The band of the skeletal bend at N bonded to two C and Si (mixed with the motion of the slab's own bonds; skeletal bend at Si bonded to N and three Si; the lower in wavenumber of 2 such; one mode per cell) at the reacting site after the step Hf(NEtMe)4 → Hf(NEtMe)3* + NEtMe* on bare Si(100), with buckled dimers (p(2×2)) (1.2 nm² cell) was studied in DFT (PBEsol) (remark: not checked against measurements; the product may have lower forms; less sure, as it couples to atoms that were held), where its absolute IR intensity A per cell (E-field perpendicular to the surface) equals 0.3 km/mol.

The band of the bend of CH bonded to two C and Hf (the 2nd highest in wavenumber of 6 such; one mode per cell) at the reacting site after the step O-H* + O-Hf(C5H5)(NMe2)2* → (O)2Hf(C5H5)(NMe2)* + HNMe2 (earlier: HfCp(NMe2)3 binds at O-H and loses NMe2 as HNMe2) on amorphous SiO₂ surface carrying 4.1 × 10¹⁴ OH/cm² (cell area 1.5 nm²) was studied in rev-vdW-DF2 (remark: not checked against measurements; one small patch, and a learned potential made the glass; the product may have lower forms), where its absolute IR intensity A per cell (E-field perpendicular to the surface) equals 0.2 km/mol.